DFT results

[DFT-r2SCAN] amorphous ternary oxide containing gallium and zinc in a mole ratio of 5 to 1, Ga atom (bonded to 4 O; 3.37 Å from the defect) at an O vacancy (charge +2; the missing O was bonded to 3 Ga; nearest metals Ga at 1.9 Å, Ga at 2.6 Å, Ga at 2.8 Å, Ga at 3.0 Å and Ga at 3.0 Å) (remark: not checked against measurements; a learned potential made the glass; includes a lasting rearrangement of the glass; without the cell's charged background, about 0.2 eV higher per unit of positive charge; with the core hole its sign may differ): initial-state Ga 1s binding energy relative to the average for gallium in the defect-free film = -0.03 eV, initial-state contribution to the Ga 1s binding energy shift, referenced to the same atom with no defect present = 0.04 eV